First-principles data

With evGW@r²SCAN, we obtain for monoclinic K2HfCl2I4 in C2/m, #12 ([001] axis strained by +2.4%, remaining dimensions unchanged) a theoretical minimum direct band gap of 5.121 eV. With optB86b-vdW, we obtain for AgAlSiS4 in I-4 a volume of 21.7 A^3/atom. With PET-MAD-S 1.6 (machine-learned potential), we obtain for tetragonal Cs2Mg2AsSb in P4mm, #99 a lowest q = 0 optical phonon frequency ν_opt (minus sign if imaginary) of 54.13 cm-1. With Stillinger-Weber (force field), we obtain for rhombohedral HgZn4SSe4 in R3m, #160 (+0.5% (10-10) biaxial strain) a volume of 23.3 A^3/atom.